First-principles data

We ran the Bethe-Salpeter equation (on r2SCAN's bands) on BaGeTeO6 [P-6c2] and found that its lowest singlet exciton binding energy from the Bethe–Salpeter equation is 1.025 eV, its singlet–triplet energy gap ΔE_ST is 285.1 meV, its lowest bright exciton oscillator strength for optimally polarised light is 0.7 per nm³, its total oscillator strength f_tot of the first bright exciton is 0.46 per nm³, its energy difference ΔE between the first non-dark singlet state and the lowest singlet state is 10 meV and its first bright exciton energy above S_1 is 460 meV.